Calculated properties

- HfPd2In in No. 123, neutral In antisite on the Pd site, 32 atoms/cell: DFT-r2SCAN average DOS within approximately ±0.4 eV of the Fermi level 0.396 states/eV per atom
- rutile germanium(IV) oxide in No. 136, Co substituting for Ge, sublattice concentration 1/16: PBEsol+U (remark: doubtful: the run may have ended in a false, metastable or unconverged electronic or spin state) net μ_spin per cell 4.917 μ_B, maximum site-projected spin moment 3.365 μ_B